Simulation summary

- amorphous Al2O3 with 7.2×10¹⁴ OH/cm², reaction O-H* + HfCp2Me2 → O-Hf(C5H5)2Me* + CH4 (HfCp2Me2 = bis(cyclopentadienyl)dimethylhafnium), 1.11 nm² surface unit cell: HSE06-D3(BJ)//r2SCAN+rVV10 (remark: not checked against measurements; one patch of a glass that a learned potential made; the slab has a lower form) adsorbed-product state energy with respect to the isolated reactants -2.82 eV, ΔE_r for non-interacting reactants going to non-interacting products -2.62 eV, reaction energy for desorption of the gaseous product 0.20 eV
- carbon-doped oxide (SiCOH) with one CH3 per Si (amorphous Si22C22O33H66 model), reaction Si-CH3 + NH3 → Si-NH2 + CH4 of one molecule with one Si-CH3 bond, mean value for 2 representative bonds: r2SCAN+rVV10 (remark: barely checked against measurements; the glass is a bond-switching model; probably about 0.2 eV too low, to judge by coupled cluster on molecules; the molecule may have easier ways to react) transition state energy E_TS (referenced to the free gas and pristine glass) 2.25 eV
- amorphous indium gallium oxide with an atomic In:Ga ratio of 1:1, O atom (bonded to 2 In and 2 Ga at 1.88 to 2.27 Å), defect-free quenched configuration #4: r²SCAN (remark: such values missed their lab check; a learned potential made the glass) nuclear quadrupole coupling constant C_Q of ¹⁷O -3.35 MHz, electric-field-gradient (EFG) asymmetry η 0.48
- the D023 Al3Zr(114) / 7.7 F atoms per nm² / D023 Al3Zr(114) junction, listed from the bottom up, close-packed rows parallel, the two leads aligned: r2SCAN + Landauer transport (remark: this method missed its lab check on sharp joins of pure metals; an idealized interface) area-normalized resistance 2.89 fΩ m², average electron reflection coefficient 52.4 %, specific Landauer conductance (per unit area) 0.1813 ×10¹⁵ S/m²
- low-density amorphous InGaZnO4 (4.75 g/cm³), In atom (neighbours O at 2.05, 2.12, 2.13 and 2.42 Å; nearest metal Zn at 2.83 Å; 2.08 Å from the defect) with the most spin in its sphere at an O vacancy (charge +1; the missing O was bonded to 1 In, 1 Ga and 1 Zn; nearest metals Zn at 1.9 Å, In at 2.1 Å, Ga at 2.1 Å, Ga at 3.1 Å and Zn at 3.7 Å): LAK on r2SCAN geometries (remark: not checked against measurements; a learned potential made the glass; the isotropic part lacks core polarization; this form is never the stable one in HSE06) isotropic part of the ¹¹⁵In hyperfine tensor 4744 MHz, ¹¹⁵In A-tensor principal value (smallest by absolute value) 4642 MHz, ¹¹⁵In hyperfine interaction along the principal axis of second-strongest coupling 4649 MHz, principal value of A(¹¹⁵In) with the largest magnitude 4940 MHz
- the reaction Ru(CO)2* → Ru(CO)* + CO* on Ru(0001): r2SCAN+rVV10//rev-vdW-DF2 (remark: the same calculation in rev-vdW-DF2 missed its lab check) barrier height from the adsorbed reactant to the transition state 0.51 eV
- one Sn-for-Si substitution 6.1 Å deep in CoSi2(111) with Si termination: BEEF-vdW on rescaled rev-vdW-DF2 geometries (remark: the same calculation in rev-vdW-DF2 missed its lab check on pure metals; the thin clean slab is slightly more stable with its upper planes slid) E_sub (Sn replacing Si, solid α-Sn and solid Si references) 1.80 eV
- AuLuGe [P63mc], r2SCAN-optimized geometry: r²SCAN resistivity–mean free path product for transport along a, constant-λ approximation 104 ×10⁻¹⁶ Ω m², resistivity–mean free path product for transport along c, constant-λ approximation 200 ×10⁻¹⁶ Ω m², ρ·λ (constant-MFP model, with ρ taken as 3/Tr σ) 124 ×10⁻¹⁶ Ω m²
- methylated amorphous SiO2 (a model of SiOCH), with 2.8 Si-CH3 and 1.4 OH per nm², reaction MeSO3H → O3SMe* + H* (by O-H scission, opening one of the surface's Si-O bonds; MeSO3H = methanesulfonic acid), 1.45 nm² cell, gas at 10 Pa: transition-state theory on HSE06-D3(BJ)//r2SCAN+rVV10 (remark: r2SCAN+rVV10 missed its lab check on sticking probabilities; one patch of a glass that a learned potential made; the slab may have a lower form; with estimated vibrations) log10 of the rate constant from the adsorbed state in s⁻¹ at 250 °C -2.7
- an interstitial O2 molecule in amorphous In-Ga oxide (In:Ga = 2:1), at a site beside a void where it rests at charge 0 as a triplet O2 molecule, with O bonded to In at 2.62 Å, and O bonded to no metal: DD-PBE0 (remark: a learned potential made the glass; not checked against measurements, and a related check on crystals missed; one site in one model) effective electron correlation energy (U) 0.34 eV
- amorphous HfO2 with 6.7×10¹⁴ OH/cm², thiophene adsorbed, cell footprint 1.19 nm², gas pressure set to 10 Pa: transition-state theory on HSE06-D3(BJ)//r2SCAN+rVV10 (remark: not checked against measurements; one patch of a glass that a learned potential made) base-10 logarithm of the equilibrium fractional coverage of the intact adsorbate at 250 °C, without reactions -3.2
- diamond cubic Si [Fd-3m], Ga on Si's site next to Se on Si's site, charge +1, atom: Se with 3 Si at 2.46 to 2.47 Å and 1 Ga at 2.65 Å, part of the defect: r2SCAN ΔSCF (remark: such values missed their lab check, which had only other elements; one k-point can split like atoms by about 0.3 eV; less sure, as charge may have moved towards the hole) Se 3d core-level shift with respect to Se_Si in the 0 charge state 0.80 eV, final-state screening term in ΔE_B(Se 3d) relative to Se_Si(q = 0) 0.19 eV
- aqueous equilibrium [Cu(SO4)(H2O)3]⁻ ⇌ [Cu(SO4)(OH)]²⁻ + 2 H2O + H⁺, ligand, in any protonation state: sulfate: ωB97M-V/SMD//B3LYP-D4 with no outer waters and a literature proton hydration energy (remark: this method missed its lab check; the method's mean absolute error on like measurements is 4.1 log units) dissociation constant (pKa, 25 °C) 6.6, standard-state reaction Gibbs free energy (25 °C) 37.8 kJ/mol
- free pair of neutral fluorine and krypton atoms, lowest-energy state found, separate α and β spatial orbitals: scalar-relativistic r2SCAN N↑ − N↓ at 0.15 Å separation 3, N↑ − N↓ at 0.2 Å separation 3, N↑ − N↓ at 0.25 Å separation 1, N↑ − N↓ at 0.3 Å separation 1, N↑ − N↓ at 0.35 Å separation 1, N↑ − N↓ at 0.4 Å separation 1
- RP-phase Sr3Ti2O7 co-doped with 2 La at the Sr site and 2 Sc at the Ti site per 2 f.u., lowest arrangement found, stress-free, space group P-1, the ideal Ruddlesden-Popper cell's axes a ≤ b: PBEsol on r2SCAN+rVV10 geometries (remark: not checked against measurements) average a-axis dynamical effective charge of oxygen -2.79 e, average Born dynamical charge of O along b -2.80 e, site-averaged BEC of O along c -2.77 e
- Cu2O(100) model of the Cu native oxide, with 5.6 bridging OH sites per nm², bis(dimethylamino)dimethylsilane adsorbed, cell footprint 1.43 nm², gas pressure set to 10 Pa: transition-state theory on optB88-vdW//r2SCAN+rVV10 (remark: not checked against measurements) base-10 logarithm of the equilibrium fractional coverage of the intact adsorbate at 250 °C, without reactions -5.3
- tricarbonyl(2,3-dimethylbutadiene)ruthenium adsorbed on bare RuO2(110), associative (non-dissociative) adsorption at 0.85 nm⁻²: r2SCAN+rVV10 (remark: the slab's magnetism is unchecked; the slab's magnetism is probably much exaggerated) shortest O(adsorbate)-Ru(surface) bond length 2.11 Å, shortest C(adsorbate)-O(surface) bond length 1.29 Å, largest-magnitude change in Ru-C bond length on adsorption (signed) 0.232 Å, largest-magnitude change in C-O bond length on adsorption (signed) 0.125 Å, largest change in carbon-carbon bond length on adsorption -0.060 Å
- free pair of neutral oxygen and nickel atoms, lowest-energy electronic solution found, head-on encounter, energy as E_CM: scalar-relativistic PBE0 (remark: not checked against measurements) minimum approach distance at an energy of 1000 eV 0.3826 Å, minimum approach distance at an energy of 3000 eV 0.2392 Å
- aqueous conversion of [In(HO2)3(H2O)3] (octahedral, singlet, ligand bound by 3 O, protonated at O ×3) to [In(HO2)3(H2O)2] (trigonal bipyramidal, singlet, ligand bound by 3 O, protonated at O ×3), balanced by liquid water; ligand, in any protonation state: peroxide: PBE0-D3(BJ)/SMD//B3LYP-D4 with no outer waters (remark: not checked against measurements) standard Gibbs free energy change at 25 °C 1.4 kJ/mol
- indium monophosphide [F-43m], [100] tensile test at a constant confining pressure of 8 GPa, other stresses relaxed, stress and strain measured from the hydrostatically compressed state: r²SCAN (remark: past the first instability in r2SCAN) d_min(In–P) at peak stress (neighbor pairs of the unstrained lattice) 2.63 Å, maximum In–P bond length at peak stress (bonds as defined in the unstrained crystal) 2.63 Å
- hexagonal La2O3 [P-3m1], Si on O's site, on the 2d site with 4 La + 3 O neighbours at a mean 2.60 Å: HSE06 (remark: r2SCAN misplaces the host's 4f levels; the host's gap may be too narrow) transition level ε(+4/0) measured from the VBM 3.76 eV, transition level ε(+4/0) measured down from the CBM 1.51 eV, transition level ε(0/−2) measured from the VBM 3.96 eV, transition level ε(0/−2) measured down from the CBM 1.32 eV
- polar Pca2_1 ZrO2(001) slab between the (110) faces of two molybdenum electrodes shorted together, 8-cation-plane slab, molybdenum in the bcc structure strained in plane to fit the ferroelectric, abrupt interfaces, no domain walls, polarization taken relative to the cubic CaF2-type phase: LDA on r2SCAN+rVV10 geometries (remark: not checked against measurements) out-of-plane internal field E_int in the film (positive if parallel to the polarization) -1.1 MV/cm
- polar orthorhombic (Pca21) HfO2 with Sr on 3.12% of the cation sites and compensating vacancies on 1.56% of the O sites, stress-free, one quasi-random Hf31SrO63 cell, uniform polarization reversal with the polar and spacer layers swapping roles: r2SCAN+rVV10 (remark: this method missed its lab check; another path to the same state is lower; real films switch at far lower fields) intrinsic E_c from the steepest slope of the path (forward) 17.4 MV/cm, intrinsic coercive field from max. dE/dP along the path, backward switching 15.6 MV/cm
- Σ59 (7-13)[11-2] symmetric tilt grain boundary in fluorite NiSi2: r2SCAN + Landauer transport (remark: this method missed its lab check on pure metals' clean boundaries) area-normalized resistance 3.99 fΩ m², average electron reflection coefficient 68.1 %, specific Landauer conductance (per unit area) 0.1705 ×10¹⁵ S/m²